First-principles data

Q: What does r2SCAN give for Cs2HfClBr5 in I4mm?
A: The second-order elastic constant C33 is 17.84 GPa, the second-order elastic constant C44 is 7.83 GPa, the polycrystalline Poisson's ratio ν (Hill average) is 0.264, the longitudinal sound speed in the polycrystalline material is 2.095 km s⁻¹, the S-wave velocity of the polycrystalline material is 1.186 km s⁻¹ and the Debye temperature from elastic constants is 119.0 K.

Task: estimate the LDA result for C6H10F6N2Si in P2/c (at 4 GPa).
Answer: calculated min. direct gap 4.066 eV

Task: estimate the PBEsol+SOC result for Ni4Rh in I4/m.
Answer: net magnetization 0.7 Bohr magnetons per atom

Q: What does BEEF-vdW give for Hf3PdCoAgAl3 in P-6?
A: The density of electronic states g(E) within roughly 0.2 eV on either side of the Fermi level is 0.500 states/eV per atom.

Task: estimate the HSE12s result for monoclinic Sc2O3.
Answer: calculated band gap 5.6 eV
Experimentally, Sc2O3 (Ia-3) has a band gap of 6.0 eV (approximate).

Task: estimate the HSE06 result for Mn2Te in Cmcm (remark: not the ground state).
Answer: calculated band gap 0.0 eV

Task: estimate the r2SCAN result for Ti2NbSb in Ama2.
Answer: lattice constant a 5.237 angstrom, lattice constant b 7.317 angstrom, lattice parameter c 7.469 angstrom, crystal density 7.204 g/cm3, mean nearest-neighbor separation 2.682 angstrom and shortest Ti–neighbor distance in the first coordination shell 2.606 angstrom

Q: What does HSE06 give for MgCd3O4 in Pmmm ((001) biaxial strain, ε = +1.5%)?
A: The calculated min. direct gap is 1.307 eV, the E(ε) − E(0) is 3.820 meV atom⁻¹ and the direction-averaged in-plane stress σip (positive for tension) is 3.498 GPa.

Q: What does PET-OMat-S (machine-learned potential) give for CaPdSi3 in Cmmm?
A: The lowest optical phonon frequency at Γ (imaginary shown as negative) is -137.5 cm⁻¹.

Q: What does r²SCAN+rVV10 give for Zr2FeNi9 in P4/mmm?
A: The net magnetization is 0.4 Bohr magnetons per atom.

Task: estimate the PBEsol result for Ni5TlAs in P4/mmm.
Answer: density of electronic states g(E) within roughly 0.2 eV on either side of the Fermi level 0.264 states/eV per atom

Task: estimate the PBE0 result for LaIn2BiSe4 in P2/m ((010) in-plane biaxial strain of +2.4%, no out-of-plane cell relaxation).
Answer: calculated band gap 1.3 eV